{"compound": "MoP", "space_group": "P-6m2", "system": "(11-20) surface, 9.6 Å film", "method": "PBEsol", "specific surface energy [J m-2]": 2.7}
{"compound": "Ti2HfCN2", "space_group": "P-3m1", "system": "(10-10) surface, 5.3 Å film", "method": "MACE-MPA-0 (machine-learned potential)", "specific surface energy [J m-2]": 3.0}
{"compound": "(1 1 1)-oriented cubic titanium hydride surface", "system": "7.7 Å film", "method": "PBE", "specific surface energy [J m-2]": 1.3}
{"compound": "(112̄0)-oriented ordered Sn₁.₅Ge₀.₅C surface", "space_group": "P3m1, no. 156", "system": "3.7 Å film", "method": "PET-OMAD-S (machine-learned potential)", "specific surface energy [J m-2]": 0.8}